DFT results

Q: What does N12 give for Pd7AuIn4 [Cm] (far pair)?
A: The D(E) averaged from about 0.4 eV below to about 0.4 eV above EF is 0.344 states/eV per atom.